Calculations on BeCd2HgS4 in Pm with GGA-PBEsol yield a directional harmonic mean hole mass ⟨1/m_h*⟩⁻¹ of 0.302 m₀.
With r2SCAN+D4, we obtain for SrBeO₂ in Cmcm, no. 63 a directional harmonic mean hole mass ⟨1/m_h*⟩⁻¹ of 1.367 m₀.